Computed values

| crystal | symmetry | case | method | remark | result |
|---|---|---|---|---|---|
| Hf2Zr2S5Se3 | Pm | neutral S-on-Se antisite (site 3 of 3), 24-atom supercell, referenced to the pure elements | HSE06+D3(BJ) | doubtful: it includes the strain energy of another functional's geometry | formation energy -0.48 eV |
| Rh3Pt5 | I4/mmm | Ag-on-Pt substitution (next to 6 Pt and 6 Rh), 1/20 substitution | PBEsol | - | density of states within about 0.4 eV of the Fermi level 1.538 states/eV per atom |
| Cs2TaBr6 | Fm-3m | neutral missing Ta atom, 36-atom supercell, referenced to the pure elements | MACE-MPA-0 (machine-learned potential) | - | formation energy 3.54 eV |
| CrRh3 | Pm-3m | - | LDA | - | net magnetic moment 0.27 μB/atom |
| MnPdP | P4/nmm | - | PBEsol | - | volume 12.8 Å³/atom |
| TiTaMo2 | P4mm | - | EAM (force field) | - | lowest optical phonon at the zone centre (negative if imaginary) 126.5 cm⁻¹ |
| ZrMnPt2 | I-4m2 | (100) surface, 3.9 Å film | HSE06 | - | computed band gap 0.00 eV |
| Fe13Ge3 | Pm-3m | Os-on-Fe substitution (site 2 of 4), 1/26 substitution | r2SCAN+rVV10 | - | density of states within about 0.4 eV of the Fermi level 0.689 states/eV per atom; spin polarisation near the Fermi level -37.00 %; net spin moment of the cell 63.55 μB; largest spin moment on one atom 2.863 μB |